At the DFT-LDA level, a 2D sheet of Bi$_{3}$AsSe$_{6}$ (Cm, No. 8) (1L nanosheet) shows a calculated min. direct gap of 1.146 eV.
At the PBE0@PBE level, a sheet of SnGeSe2 (Pmc21) (3 layers) shows a calculated min. direct gap of 1.876 eV.
At the r2SCAN meta-GGA level, the Cd$_{2}$HgS$_{2}$Te (11$\bar{2}$0) surface (P3m1, No. 156) (4.3 Å thick) shows a calculated min. direct gap of 2.054 eV.
According to HSE06 hybrid DFT, the Y$_{2}$Sc$_{2}$InN$_{5}$ (1 0 0) surface (C2/m, No. 12) (9.6 Å thick) has a calculated min. direct gap of 1.013 eV.